According to r2SCAN, the (110) surface of Ti4CrPd3 (space group P4/mmm) (6.2 Å film) (remark: doubtful) has a work function of 4.05 eV.
At the PBEsol level, the (11-20) surface of Mn2AsSb (space group P-6m2) (5.6 Å film) shows a work function of 4.52 eV.
At the r2SCAN level, the intermetallic CoPdNi5 (11-20) surface (space group R3m, #160) (t_film = 5.0 Å) shows a work function of 4.46 eV.
According to rMS-RPBEl, a sheet of Ge2SbSe3 (space group P21/m, #11) (N = 2 layers) has a work function of 4.87 eV.
At the LDA level, the (0001) surface of V4Mo (space group R-3m) (8.7 Å film) shows a work function of 4.02 eV.
According to r2SCAN+rVV10, a sheet of VHf2S4Se2 (space group C2/m, #12) (N = 2 layers) has a work function of 6.09 eV.
At the r2SCAN level, the GaIn2Te2Se (100) surface (space group Imm2, #44) (t_film = 6.3 Å) shows a work function of 4.71 eV.
According to r2SCAN, the intermetallic Zr5In (010) surface (space group Cmmm, #65) (t_film = 13.6 Å) has a work function of 3.84 eV.
At the LDA level, the intermetallic BaIn3Bi (100) surface (space group I4mm, #107) (t_film = 9.8 Å) (remark: doubtful: the cells may differ in a second way, such as a distortion that only some of them made, so their differences needn't come from the stated change) shows a work function of 3.89 eV.
According to SOGGA, the (001) surface of Pd4Ag5 (space group I4/mmm) (6.0 Å film) has a work function of 4.73 eV.
According to r2SCAN+rVV10, the VSi2O6 (001) surface (space group C2/c, #15) (t_film = 10.0 Å) has a work function of 7.03 eV.
At the r2SCAN level, a (10-10)-oriented surface of tantalum manganese silicide (Ta2Mn3Si) (space group P63/mmc, #194) (t_film = 12.5 Å) (remark: doubtful) shows a work function of 4.61 eV.
At the HSEsol level, the (010) surface of Ba2AuSe (space group Pmmn) (13.1 Å film) shows a work function of 2.43 eV.
At the HSE03 level, a (11-20) film of Zr4CSb2As (about 7 Å thick, with Sn for the outermost Sb) shows a work function of 3.83 eV.
According to AM05, the B19 AuTi (100) surface (t_film = 9.2 Å) (remark: doubtful) has a work function of 3.90 eV.
According to vdW-DF-cx, the (10-10) surface of Ca2Cu3 (space group P-3m1) (10.6 Å film) has a work function of 2.45 eV.